Calculated properties

Task: estimate the GGA-PBEsol result for Ti2Ag (space group I4/mmm).
Answer: electronic DOS in a window of about ±0.4 eV centered on the Fermi energy 0.817 states/eV per atom

Q: What does optB88-vdW give for a neutral Nb-site vacancy (VNb) in Zr2NbCN2 (space group I4/mmm) (30-site supercell)?
A: The electronic DOS in a window of about ±0.4 eV centered on the Fermi energy is 0.229 states/eV per atom.